Computed values

When the (Pt_Si–As_Si) defect complex in diamond cubic Si (space group Fd-3m, no. 227) (charge 0, spin 1/2, about Cs symmetry, nucleus: Si with 4 Si at 2.35 to 2.39 Å, 3.79 Å from the atom with the most spin, mean of 2 alike) is calculated with PBEsol on HSE06 geometries, the Voronoi spin population of the atom is 0.023 electrons.

When v_O in baddeleyite-type HfO2 (charge -2, spin 1, on the O site with 4 Hf at a mean 2.20 Å, about C1 symmetry, nucleus: Hf with 7 O at 2.06 to 2.24 Å, 3.42 Å from the atom with the most spin) is calculated with hybrid DFT (HSE06) (remark: the ground state is unsure), the Voronoi spin population of the atom is 0.021 electrons, the spin-up minus spin-down s occupation in the atom's PAW sphere is 0.001 electrons and the d-projected spin magnetization within the atom's PAW sphere is 0.020 electrons.

We ran PBEsol on HSE06 geometries on the (H_i–C_N) defect complex in orthorhombic Si2N2O (space group Cmc2_1, no. 36) (charge -1, spin 1/2, about C1 symmetry, nucleus: Si with 1 O at 1.63 Å, 2 N at 1.73 to 1.75 Å and 1 C at 1.77 Å, 2.65 Å from the atom with the most spin) (remark: this charge is never the stable one) and found that its Voronoi spin population of the atom is 0.029 electrons.

We ran PBEsol on HSE06 geometries on Ag_i in low quartz (SiO2) (charge 0, spin 1/2, about C2 symmetry, nucleus: Ag with 4 O at 2.36 to 2.58 Å and 1 Si at 2.46 Å, part of the defect and with the most spin) (remark: this charge is never the stable one) and found that its Voronoi spin population of the atom is 0.346 electrons.

We ran DD-PBE0 on HSE06 geometries on the (v_C–Al_Si) defect complex in 4H-SiC (4H polytype, charge 0, spin 1/2, on the hexagonal site of C and the quasi-cubic site of Si, about Cs symmetry, nucleus: Si with 4 C at 1.88 Å, 3.01 Å from the atom with the most spin) and found that its Voronoi spin population of the atom is 0.021 electrons.

When P_i in zinc-blende GaP (charge 0, spin 1/2, about Cs symmetry, nucleus: P with 4 Ga at 2.32 to 2.36 Å, 3.79 Å from the atom with the most spin, mean of 2 alike) is calculated with DD-PBE0 on HSE06 geometries, the Voronoi spin population of the atom is 0.016 electrons.

We ran hybrid DFT (HSE06) on Cr_Si in beta-Si3N4 (charge -1, spin 3/2, about Cs symmetry, nucleus: Si with 4 N at 1.68 to 1.75 Å, 3.01 Å from the atom with the most spin) and found that its Voronoi spin population of the atom is 0.006 electrons, its spin-up minus spin-down s occupation in the atom's PAW sphere is 0.002 electrons, its spin-up minus spin-down p occupation in the atom's PAW sphere is 0.003 electrons and its d-projected spin magnetization within the atom's PAW sphere is 0.002 electrons.

We ran DD-PBE0 on HSE06 geometries on a vacancy of O in monoclinic ZrO2 (space group P21/c) (charge +1, spin 1/2, on the O site with 3 Zr at a mean 2.09 Å, about C1 symmetry, nucleus: Zr with 6 O at 2.05 to 2.17 Å, 4.15 Å from the atom with the most spin) and found that its Voronoi spin population of the atom is 0.177 electrons.